{"compound": "hexagonal Hf₄C₃Ge", "space_group": "#194", "system": "neutral V_Hf (6-fold site), 48-atom cell, from the pure elements", "method": "MACE-MPA-0 (machine-learned potential)", "formation energy E_f [eV]": 6.89}
{"compound": "hexagonal LiYbPb(112̄0) surface", "space_group": "#187", "system": "4.8 Å film", "method": "GGA-PBEsol", "average DOS within approximately ±0.2 eV of the Fermi level [states/eV per atom]": 3.088}
{"compound": "hexagonal V₂AlN(112̄0) surface", "space_group": "#194", "system": "4.3 Å film", "method": "HSE", "calculated VBM–CBM gap [eV]": 0.00}
{"compound": "2H-WTe₂", "system": "Ge_W, 1 in 8", "method": "HSE12s", "calculated occupied-unoccupied gap [eV]": 0.000}
{"compound": "GeSiCSn", "space_group": "Pmm2", "system": "(010) surface, 9.4 Å film", "method": "HSE", "calculated VBM–CBM gap [eV]": 0.00}
{"compound": "cubic Tl₂VF₆", "space_group": "#225", "system": "neutral Tl_V, 36-atom cell, from the pure elements", "method": "optB88-vdW", "remark": "doubtful: it includes the strain energy of another functional's geometry", "formation energy E_f [eV]": 6.24}
{"compound": "hexagonal ScPtNiGa", "space_group": "#186", "method": "optPBE-vdW", "average DOS within approximately ±0.2 eV of the Fermi level [states/eV per atom]": 0.655}
{"compound": "tetragonal ordered Ge₀.₂Si₀.₈", "space_group": "#88", "system": "Sb_Ge, 1 in 8", "method": "GGA-PBEsol", "substitution energy [eV]": 0.88}
{"compound": "cubic ordered Ta₀.₂₅Nb₀.₇₅Ru₃", "space_group": "#229", "method": "GGA-PBEsol", "V/N [A^3/atom]": 14.3}
{"compound": "Ba3Pd4Zn4", "space_group": "I-42m", "method": "AM05", "average DOS within approximately ±0.4 eV of the Fermi level [states/eV per atom]": 0.543}
{"compound": "monoclinic In₃AlN₃P(010) surface", "space_group": "#8", "system": "7.1 Å film", "method": "r²SCAN", "electron affinity (EA) [eV]": 3.95}
{"compound": "monoclinic IrAu₂Zn₅", "space_group": "#12", "system": "neutral Zn_Au, 32-atom cell", "method": "r²SCAN", "average DOS within approximately ±0.4 eV of the Fermi level [states/eV per atom]": 0.272}
{"compound": "tetragonal ordered CdS₀.₂Se₀.₈", "space_group": "#119", "system": "Ag_Cd (site 2 of 3), 1 in 15", "method": "r²SCAN", "calculated largest energy gap near the Fermi level [eV]": 0.952, "calculated occupied-unoccupied gap [eV]": 0.000}
{"compound": "trigonal Nb₃WSi₂C₆", "space_group": "#156", "method": "vdW-DF-cx", "average DOS within approximately ±0.4 eV of the Fermi level [states/eV per atom]": 0.456}
{"compound": "monoclinic In₂Ga₄Te₅Se", "space_group": "#8", "system": "two-dimensional structure, 1 layer", "method": "mTASK", "remark": "doubtful", "IP [eV]": 5.21}
{"compound": "Nb2PdSi2", "space_group": "P4/mbm", "method": "r²SCAN", "average DOS within approximately ±0.4 eV of the Fermi level [states/eV per atom]": 0.532}
{"compound": "Sr2Ni2Sn2N", "space_group": "C2/m", "method": "SevenNet-l3i5 (machine-learned potential)", "modulus of rigidity (Hill average) [GPa]": 17.85, "VRH Young's modulus [GPa]": 48.11, "Poisson's ratio (Voigt–Reuss–Hill average)": 0.348, "polycrystalline longitudinal sound velocity [km/s]": 3.581, "speed of sound (shear waves, polycrystal) [km/s]": 1.730, "Debye temperature from elastic constants [K]": 207.7}
{"compound": "orthorhombic W₃ReSe₈", "space_group": "#25", "system": "Mo_W (site 3 of 3), 1 in 6", "method": "PET-MAD-S 1.6 (machine-learned potential)", "remark": "doubtful: it includes the strain energy of another functional's geometry", "substitution energy [eV]": -0.40}
{"compound": "monoclinic WCu₄", "space_group": "#6", "system": "neutral Cu_W (14-fold site), 30-atom cell", "method": "r²SCAN", "average displacement of first-nearest-neighbor atoms away from the defect site [Å]": -0.027, "maximum host-atom displacement [Å]": 0.112}
{"compound": "hexagonal Ti₄InGeN₂", "space_group": "#187", "system": "S_N, 1 in 8", "method": "SevenNet-0 (machine-learned potential)", "substitution energy [eV]": 1.26}
{"compound": "TiNiAg", "space_group": "I4mm", "system": "(110) surface, 11.2 Å film", "method": "r²SCAN", "average nearest-neighbor distance [Å]": 2.491, "z_max − z_min of the slab's atomic positions [Å]": 9.023, "minimum interatomic distance [Å]": 2.324}
{"compound": "Ca3Au8Si3", "space_group": "P-1", "system": "neutral Si-on-Au antisite (site 4 of 4), 28-atom cell, from the pure elements", "method": "PET-OMat-S (machine-learned potential)", "formation energy E_f [eV]": 0.72}
{"compound": "rhombohedral ScCuO2", "system": "B substitutional on Cu, 1 of 13 replaced", "method": "MACE-MPA-0 (machine-learned potential)", "substitution energy [eV]": -0.95}
{"compound": "trigonal Nb₂CSTe", "space_group": "#156", "system": "two-dimensional structure, 3 layers", "method": "SevenNet-l3i5+D3(BJ) (machine-learned potential)", "cleavage energy Ecl [J/m²]": 0.66}